First-principles data

Crystal  Case  Method  Length of the shortest adsorbate-to-surface Ti-Ir bond [Å]
adsorbed TiCl4 on bare Ir(111)  non-dissociative adsorption, θ = 0.98 nm⁻²  vdW-DF2  2.42